Calculated properties

Within PBEsol, Ca3SnSe4 (Pm-3m) (remark: doubtful) is found to have an alloy formation enthalpy from the Fm-3m parent compounds SnSe and CaSe of -3.889 meV atom⁻¹.
Within r²SCAN, CaSn3Se4 (Pm-3m) (remark: doubtful) is found to have an alloy formation enthalpy from the Fm-3m parent compounds SnSe and CaSe of -1.871 meV atom⁻¹.